Calculated properties

At the optB88-vdW//rev-vdW-DF2 level, the step RuO4* → RuO3* + O* on O-precovered CsCl-type RuSi(110) (Ru/Si termination, 12.3 O nm⁻²) (periodic surface cell of 0.97 square nanometres) (remark: the same calculation in rev-vdW-DF2 missed its lab check on clean surfaces' barriers; the surface itself rearranges; the layer rearranges into a higher form than its reference, and a lower one may exist; an adsorbed state may be short-lived; the layer has a lower arrangement that the search missed; the barrier may be too high, as the path starts above the reactants' lowest state; the search may have missed a lower arrangement of the layer; may include a further rebuilding of the surface; an earlier saddle may be higher) shows a reaction barrier measured from the adsorbed reactant of 0.66 eV.
According to r2SCAN on r2SCAN+rVV10 geometries, a surface O atom (bonded to H and 2 Hf, and to Hf of the adsorbate; 1.1 Å below the adsorbate-free surface's top heavy atom) beside the adsorbed product of the step O-Hf(NEtMe)3* + H2O → O-Hf(NEtMe)2(OH)* + HNEtMe (earlier: Hf(NEtMe)4 binds at O-H and loses NEtMe as HNEtMe) on amorphous HfO2 with 6.7 OH per nm² (coverage 0.84 per nm²) (remark: one small patch, and a learned potential made the glass; the product may have lower forms) has a ground-state Bader charge of O of -1.42 e and a QTAIM charge of O in the presence of the core hole, including the hole's charge of -0.89 e.
According to LC-ωPBE-D3(BJ)/SMD//B3LYP-D4 with no outer waters, the aqueous conversion of [La(C5H7O2)(OH)(H2O)4]⁺ (distorted pentagonal bipyramidal, singlet, ligand bound by 2 carbonyl O) to [La(C5H7O2)(OH)(H2O)2]⁺ (trigonal bipyramidal, singlet, ligand bound by 2 carbonyl O) (balanced by liquid water; ligand, in any protonation state: acetylacetonate) (remark: not checked against measurements) has a standard Gibbs free energy change at 25 °C of -5.1 kJ mol⁻¹.
According to r2SCAN+rVV10 on rescaled PBEsol geometries, the (40-41) surface of Co in P63/mmc (unreconstructed, terrace ending in a close pair of planes, vicinal to (10-10), lowest-energy edge termination in PBEsol, whose least coordinated atom is Co with 8 neighbours) (remark: not checked against measurements) has a surface energy of 2.8 J/m². In the lab, Co (phase not stated) shows a mean surface energy of 2.282 J/m² (high temperature, printed temperature unit doubtful).
At the RPBE level, the [1-210] symmetric tilt grain boundary with (10-15) boundary plane in hcp Ru (60-site bicrystal supercell, smallest width 2.7 Å, 12 Å between boundaries, stretched along the boundary normal at 0 K with lateral dimensions fixed, 450 eV energy cutoff) (remark: not checked against measurements; usually a few % past an instability) shows an ideal tensile strength (maximum normal stress) of 24.9 GPa.
At the B3LYP-D4/C-PCM level, the first intermediate in the aqueous cleavage of the Si-O bond of Si(OH)3-OCH3 (a cluster model of deposited SiO2) by H3PO4 (3 further explicit waters, etchant at 1 mol/L, associative path; at this point: adduct) shows a length of the Si–O bond to the leaving group of 1.720 Å.
According to HSE06 hybrid DFT, the N–Si complex (N_O–Si_Zr) in monoclinic ZrO2 (charge +2, spin 1/2, on the O site with 3 Zr at a mean 2.09 Å, about C1 symmetry, nucleus: O with 1 N at 1.36 Å and 2 Zr at 2.08 to 2.20 Å, 1.36 Å from the atom with the most spin) has a p-projected spin magnetization within the atom's PAW sphere of 0.132 electrons.
At the PBEsol ΔSCF on r2SCAN+rVV10 geometries level, a surface O atom (bonded to 2 Ga; accepting an H bond from N, accepting an H bond from O; 1.7 Å below the adsorbate-free surface's top heavy atom) beside reacted HfCp(NMe2)3 (turned into C11H25HfN3 (with H2 from the slab, on O)) on hydroxylated (010) face of beta-Ga2O3 bearing 5.8 terminal and 5.8 bridging OH groups per square nanometer (areal coverage of 0.73 per square nanometer) (remark: its lab check passed, but had no case like this; other products may be lower) shows a binding energy Eb of the oxygen 1s level with respect to the vacuum level of the surface without adsorbates (calibrated to one measured line) of 534.88 eV and a ΔBE(O 1s) vs. the substrate peak of -0.89 eV.